r2SCAN+rVV10 predicts that a shorted capacitor of wurtzite Al0.67Sc0.33N (0001) between Mo(110) electrodes (8 cation planes thick, ordered alloy with zigzag chains of the rarer cation, bcc Mo strained to fit the film, abrupt single-domain model, with Pt in place of the metal of the electrode's first plane at its top interface, polarized toward the top interface, planes counted from the interface that the polarization points away from) (remark: not checked against measurements; an electrode reconstructed) has a g(E<sub>F</sub>) for cation layer 1 of 0.042 per eV per cation, a g(E<sub>F</sub>) for cation layer 2 of 0.0043 per eV per cation, a g(E<sub>F</sub>) for cation layer 3 of 0.00057 per eV per cation, a g(E<sub>F</sub>) for cation layer 4 of 8.8e-05 per eV per cation, a g(E<sub>F</sub>) for cation layer 5 of 0.00027 per eV per cation and a g(E<sub>F</sub>) for cation layer 6 of 0.0012 per eV per cation.